Calculated properties

compound; symmetry; case; theory; remark; result
Ni2Ru5(11-20); R-3m; 6.6 Å thin film; hybrid DFT (HSE06); doubtful: it includes the strain energy of another functional's geometry; surface energy 2.74 J/m²
Pt2Si; P31m; Au dopant on a Pt site (11-fold site), 1 of 18 replaced; AM05; doubtful: it includes the strain energy of another functional's geometry; substitution energy E_sub 0.56 eV
Ag4AlCa2Zn3; P-4m2; neutral missing Ag atom (site 2 of 3), 30-atom supercell, referenced to the pure elements; optB88-vdW; doubtful: it includes the strain energy of another functional's geometry; formation energy 0.67 eV
CaPt4Sn2Y; P-6m2; Ag dopant on a Pt site (next to 3 Ca, 4 Pt, 3 Sn and 1 Y), 1 of 16 replaced; DFT (r2SCAN); -; "cell parameter a 4.542 Å; unit cell dimension c 9.149 Å; average nearest-neighbor distance at the 11-coordinate dopant site 3.008 Å; atomic volume change ΔΩ/Ω_0 0.681 %"
GaMgNbOs(1 1 0); F-43m; 15.5 Å thin film; hybrid DFT (HSE06); -; calculated bandgap 0.00 eV
Cd2N27Sc25; I4/mmm; middle pair; BEEF-vdW; doubtful: it includes the strain energy of another functional's geometry; energy change ΔE on forming the pair from isolated defects 0.203 eV
CaPtAl; P4/nmm; (100) surface, 10.5 Å film; AM05; doubtful: it includes the strain energy of another functional's geometry; surface energy 1.23 J/m²
Hf3MoRu2(1 1 0); P4/mmm; 4.5 Å thin film; DFT (r2SCAN); -; DOS near E_F (about ±0.2 eV) 0.788 states/eV per atom
AgAlCo2(11-20); P3m1; 5.4 Å thin film; DFT (PBEsol); -; magnetization M 0.76 μ_B/atom
BS2SeY4; Cmmm; -; r2SCAN+SOC; -; E_form -1.87 eV atom⁻¹
monoclinic LaO4Ta; -; Si dopant on an O site (site 4 of 4), 1 of 16 replaced; DFT (r2SCAN); -; substitution energy E_sub 8.09 eV
Al2BrClTe2; Cm; neutral missing Cl atom, 36-atom supercell, referenced to the pure elements; HSE06+D3(BJ); doubtful: it includes the strain energy of another functional's geometry; formation energy 3.75 eV
B1 CHf; -; Ag dopant on a Hf site, 1 of 16 replaced; DFT (r2SCAN); -; DOS near E_F (about ±0.4 eV) 0.182 states/eV per atom
BaPdSn(0 0 1); P2_13; 10.6 Å thin film; hybrid DFT (HSE06); -; work function Φ 3.29 eV
Ba3CaMg4; P4/mmm; -; DFT (r2SCAN); -; DOS near E_F (about ±0.4 eV) 0.909 states/eV per atom
La2RhSi3; P6/mmm; Al dopant on a Si site, 1 of 12 replaced; hybrid DFT (HSE06); -; substitution energy E_sub 0.78 eV